| Compound | System | Method | Remark | Nuclear quadrupole interaction constant C_Q(¹¹⁵In) [MHz] |
|---|---|---|---|---|
| indium gallium oxide (amorphous, 1 In per 2 Ga) | In atom (bonded to 6 O; 3.02 Å from the defect) at interstitial H (charge +1; as a hydroxyl; nearest metals Ga at 2.4 Å, In at 2.6 Å, In at 2.7 Å, In at 3.0 Å and Ga at 3.1 Å) | LAK on r²SCAN geometries | such values missed their lab check, which had only other elements; a learned potential made the glass | 281 |